Compound  Symmetry  System  Method  Result
orthorhombic Sr$_2$Au$_2$ZnSi$_5$  #38  uniaxially strained by +0.5% along [100]  MACE-MPA-0 (machine-learned potential)  energy relative to the unstrained cell 0.078 meV/atom; uniaxial stress, positive in tension 0.259 GPa
trigonal MoSiGe  #153  biaxial ε$_∥$ = +1.5%, (0001) plane  rev-vdW-DF2  energy relative to the unstrained cell 6.233 meV/atom; mean in-plane stress, positive in tension 4.410 GPa
orthorhombic RuAl$_2$  #70  biaxial ε$_∥$ = -1%, (100) plane  MACE-MPA-0 (machine-learned potential)  energy relative to the unstrained cell 3.375 meV/atom; mean in-plane stress, positive in tension -3.985 GPa
awaruite (Ni$_3$Fe)  -  uniaxially strained by -2% along [110]  EAM (force field)  energy relative to the unstrained cell 2.886 meV/atom; uniaxial stress, positive in tension -4.356 GPa
rhombohedral Ga$_3$AlN$_4$  #160  uniaxially strained by -0.8% along [11-20]  GGA-PBEsol  energy relative to the unstrained cell 0.647 meV/atom; uniaxial stress, positive in tension -2.333 GPa
orthorhombic In$_3$AlAs$_2$Sb$_2$  #35  uniaxially strained by -0.5% along [010]  SevenNet-l3i5 (machine-learned potential)  energy relative to the unstrained cell 0.133 meV/atom; uniaxial stress, positive in tension -0.272 GPa
2H-tin(IV) sulfide  #164  biaxial ε$_∥$ = +1.6%, (10-10) plane  DFT-LDA  energy relative to the unstrained cell 2.582 meV/atom; mean in-plane stress, positive in tension 1.277 GPa
tetragonal Sn$_3$Ge$_5$  #115  (110) plane strained biaxially by +1.5%, remaining dimensions unchanged  PET-MAD-S 1.6 (machine-learned potential)  energy relative to the unstrained cell 4.307 meV/atom; mean in-plane stress, positive in tension 1.633 GPa
monoclinic SrBi$_2$O$_4$  #12  uniaxially strained by -2% along [001]  r²SCAN+D3(BJ)  energy relative to the unstrained cell 0.568 meV/atom; uniaxial stress, positive in tension -0.549 GPa
rhombohedral Hg$_4$Se$_3$Te  #160  biaxial ε$_∥$ = +2.4%, (11-20) plane  DFT-LDA  energy relative to the unstrained cell 7.908 meV/atom; mean in-plane stress, positive in tension 1.818 GPa
Ga4Te3Se  Pm  +1.5% shear strain between [100] and [010]  PBEsol+D3(BJ)  energy relative to the unstrained cell 0.576 meV/atom; shear stress 0.455 GPa
tetragonal Ba$_3$Hf$_2$O$_7$  #139  biaxial ε$_∥$ = +0.75%, (100) plane  PET-OMat-S (machine-learned potential)  energy relative to the unstrained cell 1.455 meV/atom; mean in-plane stress, positive in tension 1.877 GPa
AlB2-type TiB2  P6/mmm  -1.2% biaxial strain in the (10-10) plane  PET-MAD-S 1.6 (machine-learned potential)  energy relative to the unstrained cell 4.148 meV/atom; mean in-plane stress, positive in tension -6.566 GPa
orthorhombic HgBe$_3$S$_2$Se$_2$  #25  biaxial ε$_∥$ = +1.6%, (001) plane  GGA-PBEsol  energy relative to the unstrained cell 3.100 meV/atom; mean in-plane stress, positive in tension 1.699 GPa
orthorhombic SiGe  #38  under +3% shear between [100] and [001]  GFN1-xTB (tight binding)  energy relative to the unstrained cell 3.125 meV/atom; shear stress 1.443 GPa
AlBN2  P-4m2  -4.5% uniaxial strain along [100], other dimensions held  SCAN+rVV10  energy relative to the unstrained cell 34.54 meV/atom; uniaxial stress, positive in tension -31.92 GPa